Simulation summary

- amorphous oxide of In and Ga in the atomic ratio 1:5, Ga atom (with a share of the trapped electrons; neighbours O at 1.82, 1.86 and 1.91 Å; nearest metal Ga at 2.43 Å; 1.27 Å from the defect) at an O vacancy (charge 0; the missing O was bonded to 1 In and 2 Ga; nearest metals Ga at 1.3 Å, Ga at 1.8 Å, In at 2.4 Å, Ga at 3.3 Å and Ga at 3.6 Å): r²SCAN (remark: a learned potential made the glass) s-electron gain inside the atomic sphere vs. the same atom with no defect 0.09
- rock-salt-structured SrO with Sr-site Be substitution (2 in 16 f.u.), one SQS supercell relaxed to zero stress, P-1 symmetry, a_pc ≤ b_pc ≤ c_pc, monodomain, fixed-strain response at T = 0 K: r2SCAN+rVV10 with PBEsol's Born charges and ε∞ (remark: this method missed its lab check) mean zero-frequency dielectric permittivity ε(0) 14.1, ε_s along a 13.8, ε_b(0) 13.7, static dielectric constant along c 14.6